## SnMgY2O6 [R3, no. 146]
r²SCAN results
stiffness matrix element C11: 274 GPa
stiffness matrix element C12: 132 GPa
stiffness matrix element C13: 73.1 GPa
stiffness matrix element C33: 158 GPa
stiffness matrix element C44: 70.5 GPa
stiffness matrix element C14: 6.4 GPa

## RhLa2Si3 [P6/mmm, no. 191]
r²SCAN results
energy of the highest-frequency phonon mode: 52 meV